Y substituting for Ti at the Ti(0001)/4H-SiC(0001) interface, areal density 3.05 × 10¹⁴ cm⁻²; HSE06 (remark: the cell has a built-in field; an idealized interface; the same calculation in r2SCAN failed its lab check on Si and Ge); Schottky barrier height for electrons, φ_Bn: 1.10 eV; SBH for holes: 2.04 eV
Nd0.7Ta0.3O1.8/GaN; r2SCAN (remark: a learned potential made the glass); density of the dielectric: 7.256 g/cm³; electronic dielectric constant of the gate insulator: 4.145
AlB2-type YSi2(10-11) on top of HfO2(010) (Pbca); r2SCAN+rVV10; minimum distance across the interface d_min: 2.20 angstrom; potential step due to the interface dipole: 0.09 eV
HfO1.22N0.52/SiGe; r2SCAN with hybrid band edges (remark: a learned potential made the glass; this method failed its lab check); ΔE_c (HfO1.22N0.52 relative to SiGe): 1.677 eV; ΔE_v (hole barrier): 1.75 eV
YRh5/ZnSe(110) interface; r2SCAN; specific interface energy γ_i: -0.16 J/m^2
Ru2B3 on ZnO(000-1); r2SCAN with HSE06 band edges (remark: this method failed its lab check); Φ_Bn: -0.10 eV; Φ_Bp: 2.60 eV
hydrogen interstitial at the interface between type-B NiSi2(111) and Si(111), areal density 1.95 × 10¹⁴ cm⁻²; r2SCAN (remark: another sort of site lies lower; an idealized interface; this method failed its lab check); Schottky barrier height for electrons, φ_Bn: 0.53 eV; SBH for holes: 0.25 eV
CeO2(111) on top of TeO2(110); r2SCAN+rVV10; interface separation energy: 0.60 J/m^2; minimum distance across the interface d_min: 2.22 angstrom; potential step due to the interface dipole: -0.25 eV